DFT results

amorphous Ga2O3, Ga atom (with a share of the trapped electrons; neighbours O at 1.92, 1.95 and 1.97 Å; H at 1.95 Å; nearest metal Ga at 2.48 Å; 1.46 Å from the defect) at an O vacancy holding one H (charge -1; as H on metal; the missing O was bonded to 3 Ga; nearest metals Ga at 1.5 Å, Ga at 1.8 Å, Ga at 2.2 Å, Ga at 3.3 Å and Ga at 3.4 Å); r²SCAN (remark: not checked against measurements; a learned potential made the glass; metals trap two of the electrons; without the cell's charged background, about 0.2 eV higher per unit of positive charge; with the core hole its sign may differ); initial-state Ga 1s binding-energy shift (relative to its element's mean in the defect-free film) 0.03 eV; initial-state Ga 1s binding-energy shift (relative to the same atom without the defect) -0.23 eV
amorphous InGaO_x (In/Ga = 1/1), Ga atom (bonded to 5 O; 3.65 Å from the defect) at interstitial H (charge -1; as H on metal; nearest metals In at 1.8 Å, In at 2.1 Å, Ga at 2.7 Å, In at 3.2 Å and Ga at 3.4 Å); r²SCAN (remark: not checked against measurements; a learned potential made the glass; usually not the lowest form at this charge; includes a lasting rearrangement of the glass; without the cell's charged background, about 0.2 eV higher per unit of positive charge; with the core hole its sign may differ); initial-state Ga 1s binding-energy shift (relative to its element's mean in the defect-free film) 0.12 eV; initial-state Ga 1s binding-energy shift (relative to the same atom without the defect) 0.21 eV
amorphous GaZnO_x (Ga/Zn = 1/2), Ga atom (bonded to 4 O; 3.62 Å from the defect) at an O vacancy holding two H (charge 0; as two H on metals; the missing O was bonded to 1 Ga and 3 Zn; nearest metals Ga at 1.8 Å, Zn at 2.1 Å, Zn at 2.2 Å, Zn at 3.1 Å and Zn at 3.2 Å); r²SCAN (remark: not checked against measurements; a learned potential made the glass; includes a lasting rearrangement of the glass; with the core hole its sign may differ); initial-state Ga 1s binding-energy shift (relative to its element's mean in the defect-free film) 0.15 eV; initial-state Ga 1s binding-energy shift (relative to the same atom without the defect) 0.16 eV
amorphous InGaO_x (In/Ga = 1/2), Ga atom (bonded to 4 O; 2.79 Å from the defect) at an O vacancy holding one H (charge +1; as H on metal; the missing O was bonded to 3 Ga; nearest metals Ga at 1.6 Å, Ga at 2.8 Å, Ga at 2.9 Å, In at 3.1 Å and Ga at 3.5 Å); r²SCAN (remark: not checked against measurements; a learned potential made the glass; without the cell's charged background, about 0.2 eV higher per unit of positive charge; with the core hole its sign may differ); initial-state Ga 1s binding-energy shift (relative to its element's mean in the defect-free film) -0.07 eV; initial-state Ga 1s binding-energy shift (relative to the same atom without the defect) -0.08 eV
amorphous InGaO_x (In/Ga = 1/5), Ga atom (bonded to 4 O; 3.60 Å from the defect) at interstitial H (charge -1; as H on metal; nearest metals Ga at 1.7 Å, In at 1.8 Å, Ga at 2.3 Å, In at 2.8 Å and Ga at 3.6 Å); r²SCAN (remark: not checked against measurements; a learned potential made the glass; usually not the lowest form at this charge; without the cell's charged background, about 0.2 eV higher per unit of positive charge; with the core hole its sign may differ); initial-state Ga 1s binding-energy shift (relative to its element's mean in the defect-free film) 0.35 eV; initial-state Ga 1s binding-energy shift (relative to the same atom without the defect) -0.01 eV
amorphous Ga-Zn oxide (Ga:Zn = 5:1), Ga atom (bonded to 5 O; 3.86 Å from the defect) at interstitial H (charge -1; as H on metal; nearest metals Ga at 1.6 Å, Zn at 2.0 Å, Ga at 3.1 Å, Zn at 3.1 Å and Zn at 3.2 Å); r²SCAN (remark: not checked against measurements; a learned potential made the glass; usually not the lowest form at this charge; includes a lasting rearrangement of the glass; without the cell's charged background, about 0.2 eV higher per unit of positive charge; with the core hole its sign may differ); initial-state Ga 1s binding-energy shift (relative to its element's mean in the defect-free film) 0.03 eV; initial-state Ga 1s binding-energy shift (relative to the same atom without the defect) -0.06 eV
amorphous In-Ga-Zn oxide (In:Ga:Zn = 4:1:1), Ga atom (bonded to 4 O; 3.93 Å from the defect) at an O vacancy (charge 0; the missing O was bonded to 2 In, 1 Ga and 1 Zn; nearest metals Zn at 1.7 Å, Ga at 2.0 Å, In at 2.4 Å, In at 2.6 Å and Ga at 3.2 Å); r²SCAN (remark: not checked against measurements; a learned potential made the glass; with the core hole its sign may differ); initial-state Ga 1s binding-energy shift (relative to its element's mean in the defect-free film) 0.21 eV; initial-state Ga 1s binding-energy shift (relative to the same atom without the defect) 0.15 eV
amorphous GaZnO_x (Ga/Zn = 2/1), Ga atom (bonded to 4 O; 2.69 Å from the defect) at an O vacancy with one H 2.3 Å away (charge -1; as H on metal; the missing O was bonded to 2 Ga and 1 Zn; the metals nearest to the vacant site are Zn at 1.2 Å, Ga at 1.7 Å, Ga at 2.5 Å, Ga at 3.0 Å and Ga at 3.1 Å); r²SCAN (remark: not checked against measurements; a learned potential made the glass; metals trap two of the electrons; without the cell's charged background, about 0.2 eV higher per unit of positive charge; with the core hole its sign may differ); initial-state Ga 1s binding-energy shift (relative to its element's mean in the defect-free film) 0.07 eV; initial-state Ga 1s binding-energy shift (relative to the same atom without the defect) -0.09 eV